First-principles data

- Sc7Y6Te8Se6 (R-3, #148): r2SCAN ΔE_f -1.6 eV/atom